[r²SCAN] RhAu2Sn4 (space group C2/m): volume-specific absorption cross-section σ_abs/V of a small sphere in H₂O (400–700 nm) = 13 μm²/μm³, volume-specific absorption cross-section σ_abs/V of a small sphere in H₂O (700–1350 nm) = 4.0 μm²/μm³
[r²SCAN] La2Rh4Sn3Ge (space group P-4m2): volume-specific absorption cross-section σ_abs/V of a small sphere in H₂O (400–700 nm) = 21 μm²/μm³, volume-specific absorption cross-section σ_abs/V of a small sphere in H₂O (700–1350 nm) = 7.0 μm²/μm³
[r²SCAN] Cu8Zn2Ga (space group C2/m): volume-specific absorption cross-section σ_abs/V of a small sphere in H₂O (400–700 nm) = 26 μm²/μm³, volume-specific absorption cross-section σ_abs/V of a small sphere in H₂O (700–1350 nm) = 0.71 μm²/μm³
[r²SCAN] LaNi4Zn (space group F-43m): volume-specific absorption cross-section σ_abs/V of a small sphere in H₂O (400–700 nm) = 18 μm²/μm³, volume-specific absorption cross-section σ_abs/V of a small sphere in H₂O (700–1350 nm) = 3.9 μm²/μm³
[r²SCAN] Mg6IrAg5 (space group Immm): volume-specific absorption cross-section σ_abs/V of a small sphere in H₂O (400–700 nm) = 17 μm²/μm³, volume-specific absorption cross-section σ_abs/V of a small sphere in H₂O (700–1350 nm) = 2.7 μm²/μm³
[r²SCAN] Ta4NbRu (space group P4/mmm): volume-specific absorption cross-section σ_abs/V of a small sphere in H₂O (400–700 nm) = 13 μm²/μm³, volume-specific absorption cross-section σ_abs/V of a small sphere in H₂O (700–1350 nm) = 3.9 μm²/μm³
[r2SCAN+rVV10] SnGeAsP (space group P3m1): volume-specific absorption cross-section σ_abs/V of a small sphere in H₂O (400–700 nm) = 7.7 μm²/μm³, volume-specific absorption cross-section σ_abs/V of a small sphere in H₂O (700–1350 nm) = 1.9 μm²/μm³
[r²SCAN] HoFe2B2 (space group I4/mmm): volume-specific absorption cross-section σ_abs/V of a small sphere in H₂O (400–700 nm) = 15 μm²/μm³, volume-specific absorption cross-section σ_abs/V of a small sphere in H₂O (700–1350 nm) = 5.8 μm²/μm³
[r²SCAN] ScPt2 (space group Pnma): volume-specific absorption cross-section σ_abs/V of a small sphere in H₂O (400–700 nm) = 13 μm²/μm³, volume-specific absorption cross-section σ_abs/V of a small sphere in H₂O (700–1350 nm) = 4.3 μm²/μm³
[r²SCAN] Ca3LaRh2 (space group C2/m): volume-specific absorption cross-section σ_abs/V of a small sphere in H₂O (400–700 nm) = 21 μm²/μm³, volume-specific absorption cross-section σ_abs/V of a small sphere in H₂O (700–1350 nm) = 6.7 μm²/μm³
[r²SCAN] CsC8 (space group P6/mmm): volume-specific absorption cross-section σ_abs/V of a small sphere in H₂O (400–700 nm) = 25 μm²/μm³, volume-specific absorption cross-section σ_abs/V of a small sphere in H₂O (700–1350 nm) = 16 μm²/μm³
[r²SCAN] Sr2Ir2CuSi3 (space group Amm2): volume-specific absorption cross-section σ_abs/V of a small sphere in H₂O (400–700 nm) = 21 μm²/μm³, volume-specific absorption cross-section σ_abs/V of a small sphere in H₂O (700–1350 nm) = 4.7 μm²/μm³